When the (010) facet of ZnSiS₃ (Cc, #9) (d_slab = 16.7 Å) is calculated with PBEsol, the average nearest-neighbor distance is 2.124 Å, the distance between the top and bottom atomic planes of the slab is 15.24 Å and the smallest interatomic separation is 2.025 Å. We ran RPBE on a neutral Ga vacancy (site 2 of 2) in MnGa2S4 (I-4) (35-atom cell) and found that its total magnetic moment per cell is 22 μB and its maximum site-projected spin moment is 4.474 μB.